Computed values

Calculations on interstitial Mn in diamond cubic Si (Fd-3m) (charge +2, spin 5/2, about Td symmetry, nucleus: Si with 4 Si at 2.35 to 2.36 Å, 5.96 Å from the atom with the most spin, mean of 12 alike) with DD-PBE0 on HSE06 geometries (remark: the isotropic part lacks core polarization) yield a ²⁹Si isotropic hyperfine coupling constant of -0.43 MHz and an anisotropic ²⁹Si hyperfine constant b (A∥ = a + 2b) of -0.23 MHz.
With DD-PBE0 on HSE06 geometries, we obtain for Zr on Si's site in beta-Si3N4 (P63/m) (charge -1, spin 1/2, about Cs symmetry, nucleus: Si with 4 N at 1.66 to 1.77 Å, 2.94 Å from the atom with the most spin) (remark: the isotropic part lacks core polarization) a ²⁹Si isotropic hyperfine coupling constant of -24.1 MHz and an anisotropic ²⁹Si hyperfine constant b (A∥ = a + 2b) of -0.80 MHz.
With r2SCAN on HSE06 geometries, we obtain for Co_i in 4H-silicon carbide (4H polytype, charge 0, spin 1/2, about Cs symmetry, nucleus: Si with 4 C at 1.86 to 1.98 Å and 1 Co at 2.24 Å, 2.24 Å from the atom with the most spin) (remark: this charge is never the stable one; the isotropic part lacks core polarization) a ²⁹Si isotropic hyperfine coupling constant of 12.1 MHz and an anisotropic ²⁹Si hyperfine constant b (A∥ = a + 2b) of -0.22 MHz.
Calculations on Tc_Si in α-quartz silica (charge +2, spin 1/2, about C2 symmetry, nucleus: Si with 4 O at 1.60 to 1.64 Å, 4.39 Å from the atom with the most spin, mean of 2 alike) with PBEsol on HSE06 geometries (remark: the isotropic part lacks core polarization) yield a ²⁹Si isotropic hyperfine coupling constant of -0.22 MHz and an anisotropic ²⁹Si hyperfine constant b (A∥ = a + 2b) of -0.17 MHz.
With PBEsol on HSE06 geometries, we obtain for Sn on Si's site in Si2N2O (Cmc21) (charge -1, spin 1/2, about C1 symmetry, nucleus: Si with 1 O at 1.64 Å and 3 N at 1.66 to 1.72 Å, 3.09 Å from the atom with the most spin) (remark: this charge is never the stable one; the isotropic part lacks core polarization) a ²⁹Si isotropic hyperfine coupling constant of 4.79 MHz and an anisotropic ²⁹Si hyperfine constant b (A∥ = a + 2b) of -0.94 MHz.